Simulation summary

We ran HISS on Bi substituting for Sb in triclinic Ni$_2$SbSn$_2$ (P-1) (on 1 of 6 sublattice sites) and found that its density of electronic states g(E) within roughly 0.4 eV on either side of the Fermi level is 0.304 states/eV per atom.
We ran hybrid DFT (HSE06) on hexagonal Co$_6$Si$_4$Zr (P-6m2) and found that its density of electronic states g(E) within roughly 0.4 eV on either side of the Fermi level is 0.286 states/eV per atom.
We ran DFT (r2SCAN) on Ir substituting for Ru in tetragonal Ca$_2$Ge$_2$NiRu (P-4m2) (on 1 of 4 sublattice sites) and found that its density of electronic states g(E) within roughly 0.4 eV on either side of the Fermi level is 0.596 states/eV per atom.
When the neutral Ag vacancy in tetragonal Ag$_2$Au$_9$Pd (P4/mmm) (simulation box of 24 atoms) is calculated with r²SCAN+SOC, the density of electronic states g(E) within roughly 0.4 eV on either side of the Fermi level is 0.308 states/eV per atom.
When Zr substituting for Sc in orthorhombic GaPtSc (Pnma) (on 1 of 8 sublattice sites) is calculated with DFT (r2SCAN), the density of electronic states g(E) within roughly 0.4 eV on either side of the Fermi level is 0.508 states/eV per atom.
We ran DFT (r2SCAN) on orthorhombic FeNi$_{12}$Pt$_3$ (Fmmm) and found that its density of electronic states g(E) within roughly 0.4 eV on either side of the Fermi level is 0.952 states/eV per atom, its spin polarization near the Fermi level is -67.67 % and its largest on-site spin moment is 3.262 μB.
We ran DFT (LDA) on a neutral interstitial O atom in orthorhombic CSi$_3$ (Cmcm) (simulation box of 32 atoms) and found that its density of electronic states g(E) within roughly 0.4 eV on either side of the Fermi level is 0.107 states/eV per atom.
We ran TASK on orthorhombic CdSSnTe (Pmmn) and found that its density of electronic states g(E) within roughly 0.4 eV on either side of the Fermi level is 0.085 states/eV per atom.
When monoclinic FeRhS$_4$ (P2$_1$/c) is calculated with DFT (r2SCAN), the density of electronic states g(E) within roughly 0.4 eV on either side of the Fermi level is 0.634 states/eV per atom.
We ran DFT-PBEsol on a neutral Sc vacancy (next to 3 Ga and 4 Si) in Sc4Ga3Si (Pmm2) (32-atom cell) and found that its density of electronic states g(E) within roughly 0.4 eV on either side of the Fermi level is 0.738 states/eV per atom.
When Pt substituting for Rh in CrRh3 (Pm-3m) (4.17% Pt) is calculated with DFT (r2SCAN), the density of electronic states g(E) within roughly 0.4 eV on either side of the Fermi level is 1.012 states/eV per atom, the spin polarization near the Fermi level is 23.88 %, the total magnetization of the cell is 13.28 μB and the largest on-site spin moment is 2.808 μB.
When a neutral Al-on-Au antisite (site 1 of 3) in Ba4Au3Al (Pmm2) (32-atom cell) is calculated with hybrid DFT (HSE06), the density of electronic states g(E) within roughly 0.4 eV on either side of the Fermi level is 0.664 states/eV per atom.
We ran hybrid DFT (HSE06) on the neutral Cu vacancy (site 2 of 2) in tetragonal Cu$_3$SiTe$_4$ (I-42m) (simulation box of 32 atoms) and found that its density of electronic states g(E) within roughly 0.4 eV on either side of the Fermi level is 0.452 states/eV per atom.
We ran MGGAC on Li substituting for Pd (4-fold site) in tetragonal Ga$_2$Pd$_7$Sc (I4/mmm) (dopant: Li, 14.3%) and found that its density of electronic states g(E) within roughly 0.4 eV on either side of the Fermi level is 0.319 states/eV per atom.
When trigonal MoN$_6$W$_5$ (P3m1) is calculated with AM05, the density of electronic states g(E) within roughly 0.4 eV on either side of the Fermi level is 0.669 states/eV per atom.
When Ni substituting for Ga in D019 Fe$_3$Ga (P6$_3$/mmc) (on 1 of 6 sublattice sites) is calculated with hybrid DFT (HSE06), the density of electronic states g(E) within roughly 0.4 eV on either side of the Fermi level is 0.389 states/eV per atom, the spin polarization near the Fermi level is -45.45 %, the total magnetization of the cell is 49.95 μB and the largest on-site spin moment is 2.943 μB.
We ran HSE03 on cubic IrNbNi$_4$ (F-43m) and found that its density of electronic states g(E) within roughly 0.4 eV on either side of the Fermi level is 0.720 states/eV per atom.
We ran DFT-PBEsol on Ti8Mn2Co5Rh (I4/mmm) and found that its density of electronic states g(E) within roughly 0.4 eV on either side of the Fermi level is 0.918 states/eV per atom, its spin polarization near the Fermi level is 6.21 %, its largest on-site spin moment is 0.743 μB and its mixing energy relative to Ti$_4$MnRh$_3$ and Ti$_4$MnCo$_3$ in the P4/mmm structure is 8.533 meV per atom.
We ran hybrid DFT (HSE06) on Zn substituting for Ni (site 3 of 3) in hexagonal Ni$_7$Sc (P-6m2) (on 1 of 21 sublattice sites) (remark: doubtful: the run may have ended in a false, metastable or unconverged electronic or spin state) and found that its density of electronic states g(E) within roughly 0.4 eV on either side of the Fermi level is 0.271 states/eV per atom, its spin polarization near the Fermi level is -20.13 %, its total magnetization of the cell is 11.05 μB and its largest on-site spin moment is 1.038 μB.
When Hf substituting for Ti (14-fold site) in tetragonal AlCu$_2$InPt$_2$Ti$_2$ (P-4m2) (on 1 of 8 sublattice sites) is calculated with DFT (LDA), the density of electronic states g(E) within roughly 0.4 eV on either side of the Fermi level is 0.437 states/eV per atom.
When the neutral Si vacancy (4-fold site) in tetragonal CuSi$_3$Sr (I4mm) (simulation box of 25 atoms) is calculated with hybrid DFT (HSE06), the density of electronic states g(E) within roughly 0.4 eV on either side of the Fermi level is 0.224 states/eV per atom.
When W substituting for Nb in tetragonal MoNbRu$_6$ (P4/mmm) (on 1 of 4 sublattice sites) is calculated with r²SCAN+SOC, the density of electronic states g(E) within roughly 0.4 eV on either side of the Fermi level is 0.963 states/eV per atom.
We ran DFT (r2SCAN) on Cu substituting for Rh in tetragonal CoRh$_4$V$_4$ (I4/mmm) (on 1 of 12 sublattice sites) and found that its density of electronic states g(E) within roughly 0.4 eV on either side of the Fermi level is 1.037 states/eV per atom.
When rhombohedral AlFe$_3$Ga (R-3m) is calculated with WC, the density of electronic states g(E) within roughly 0.4 eV on either side of the Fermi level is 0.686 states/eV per atom, the spin polarization near the Fermi level is -32.70 % and the largest on-site spin moment is 1.876 μB.